Simulation summary

| compound | symmetry | system | method | remark | highest optical phonon frequency at Γ [cm^-1] |
|---|---|---|---|---|---|
| trigonal InAl3N2P2 | #156 | - | PET-OMat-S (machine-learned potential) | without LO-TO splitting | 645 |
| tetragonal AuCu8 | #139 | - | GFN1-xTB (tight binding) | without LO-TO splitting | 141 |
| Kr | P63/mmc | -1% uniaxial strain along [1-100] | LDA | without LO-TO splitting | 65 |
| W2CrMn | Fm-3m | - | SevenNet-l3i5 (machine-learned potential) | without LO-TO splitting | 235 |
| trigonal PbGeSO6 | #149 | - | PBEsol | without LO-TO splitting | 762 |
| PuOF | P4/nmm | - | PET-OMat-S (machine-learned potential) | without LO-TO splitting | 427 |
| C8H5NiS5 | P21 | at 3 GPa | rVV10 | without LO-TO splitting | 3197 |
| C12H10N2Te2 | P1 | at 4.5 GPa | rVV10 | doubtful: the cell isn't fully relaxed; without LO-TO splitting | 3074 |